Calculations on FeHf2KO6 in Pmmm with DFT (PBEsol) yield a density of states within about 0.2 eV of the Fermi level of 0.311 states/eV per atom, a spin polarisation near the Fermi level of -66.43 % and a largest spin moment on one atom of 3.125 μB. Calculations on NbReS2Se2 in P-6m2 (+2% uniaxial strain along [1-100], other dimensions held) with rev-vdW-DF2 yield a density of states within about 0.2 eV of the Fermi level of 0.727 states/eV per atom, an energy relative to the unstrained cell of 3.390 meV/atom and a uniaxial stress, positive in tension of 2.812 GPa.